Simulation summary

formula & space group & theory & bulk modulus B [GPa] \\
\hline
LiTa2N3 & C2/m & DFT-r2SCAN & 258 \\
cubic Os2TaAl & Fm-3m & r2SCAN+rVV10 & 297 \\